DFT results

With B3LYP, we obtain for a neutral As-site vacancy in WZ aluminum arsenide (36-atom cell) a net spin moment of the cell of 1 μB and a largest spin moment on one atom of 0.135 μB.